Simulation summary

Within DFT (r2SCAN), a dilute Pd solute in W [Im-3m] is found to have a ΔH_sol(Pd on W site) of 1.49 eV, a W-site substitutional solution enthalpy of Pd at solute saturation of 1.61 eV and a volume change per Pd atom substituting for W of -0.6 Å³.